{"compound": "α-MoB2", "space_group": "P6/mmm", "system": "Zr substituting for Mo, 1 in 18", "method": "DFT-r2SCAN", "DOS within ~0.4 eV of E_F [states/eV per atom]": 0.462}